Computed values

Task: estimate the HISS result for Gd3ScO (space group Pm-3m, cubic) (-2.4% equibiaxial strain in (001)) (remark: not the ground state).
Answer: atomic volume 24.2 Å³/atom

Task: estimate the PET-OMat-S (machine-learned potential) result for Mo3WN2 (space group Pmm2, orthorhombic) (+2% [001] uniaxial strain, lateral dimensions fixed) (remark: without LO-TO splitting).
Answer: maximum zone-center phonon frequency (no LO-TO splitting) 540 1/cm